transition-state theory on r2SCAN+rVV10 run on bare TiN(100), reaction [C6H13S]* + MoCl5 → Cl* + [C6H13S]MoCl4 at a full inhibitor layer of hexanethiol (bound by HexSH → C6H13S* + ½ H2; 5.6 per nm²), 1.78 nm² cell, gas at 10 Pa (remark: not checked against measurements; a higher saddle may lie on the way; from a constrained structure, not a true saddle; the adsorbed precursor is ionized, so this holds only at about one per cell; with estimated vibrations) finished: lg(A/s⁻¹) for the forward reaction of the adsorbed reactant, T = 400 °C = 10.8
transition-state theory on r2SCAN+rVV10 run on Ru (0001), bare, reaction [C6H6O3P]* + Ru(tmm)(CO)3 → [C6H6O3P]Ru(tmm)(CO)2* + CO (Ru(tmm)(CO)3 = tricarbonyl(trimethylenemethane)ruthenium) at a full inhibitor layer of phenylphosphonic acid (bound by PhPO3H2 → PC6H6O3* + ½ H2; 1.9 per nm²), lateral cell area 1.57 nm², under 10 Pa of gas (remark: not checked against measurements; with estimated vibrations) finished: lg(A/s⁻¹) for the forward reaction of the adsorbed reactant, T = 250 °C = 12.5, Ea for desorption of the gaseous product (Arrhenius, 250 °C) = 0.40 eV, log10 of the pre-exponential factor for product desorption in s⁻¹ at 250 °C = 14.6, log10 k_des (k_des in s⁻¹) for the gaseous product at 250 °C = 10.7
transition-state theory on r2SCAN+rVV10 run on Cu (111), bare, reaction HfCp2Me2 → HfC11H13* + CH3* (HfCp2Me2 = bis(cyclopentadienyl)dimethylhafnium) at a full inhibitor layer of acetic acid (bound by AcOH → C2H3O2* + ½ H2; 6.7 per nm²), less one molecule per cell,, lateral cell area 1.48 nm², under 10 Pa of gas (remark: not checked against measurements; an unconfirmed saddle; the inhibitors move aside, over an unknown barrier; with estimated vibrations) finished: lg(A/s⁻¹) for the forward reaction of the adsorbed reactant, T = 250 °C = 12.0, log10 of the surface reaction rate constant relative to the adsorbed state, k in s⁻¹, T = 250 °C = -5.8
transition-state theory on r2SCAN+rVV10 run on W (110), bare, reaction [C3H7O]* + HfCl4 → Cl* + [C3H7O]HfCl3 at a full inhibitor layer of isopropanol (bound by iPrOH → C3H7O* + ½ H2; 4.0 per nm²), lateral cell area 1.48 nm², under 10 Pa of gas (remark: not checked against measurements; a higher saddle may lie on the way; an unconfirmed saddle; with estimated vibrations) finished: lg(A/s⁻¹) for the forward reaction of the adsorbed reactant, T = 250 °C = 11.3, log10 of the surface reaction rate constant relative to the adsorbed state, k in s⁻¹, T = 250 °C = -0.5
transition-state theory on r2SCAN+rVV10 run on dried amorphous SiO2, with strained, exposed Si and 1.4 free OH per nm², reaction O-H* + Mo(PhEt)2 → O-Mo(PhEt)(PhEt·H)* (Mo(PhEt)2 = bis(ethylbenzene)molybdenum), 1.45 nm² cell, gas at 10 Pa (remark: this method missed its lab check on sticking probabilities; a lower path may exist; one patch of a glass that a learned potential made; the slab has a lower form; with estimated vibrations) finished: lg(A/s⁻¹) for the forward reaction of the adsorbed reactant, T = 250 °C = 13.8, log10 of the surface reaction rate constant relative to the adsorbed state, k in s⁻¹, T = 250 °C = -1.2
transition-state theory on r2SCAN+rVV10 run on HfO₂ (amorphous, 6.7 surface F per nm²), reaction Ru(tmm)(CO)3 → Ru(tmm)(CO)2* + CO (Ru(tmm)(CO)3 = tricarbonyl(trimethylenemethane)ruthenium) at a full inhibitor layer of butanethiol (bound by BuSH + F* → C4H9S* + HF; 4.2 per nm²), lateral cell area 1.19 nm², under 10 Pa of gas (remark: not checked against measurements; a higher saddle may lie on the way; a surface atom is drawn up, over an unknown barrier; an unconfirmed saddle; one patch of a glass that a learned potential made; the slab has a lower form; with estimated vibrations) finished: lg(A/s⁻¹) for the forward reaction of the adsorbed reactant, T = 250 °C = 12.7, log10 of the surface reaction rate constant relative to the adsorbed state, k in s⁻¹, T = 250 °C = -17.7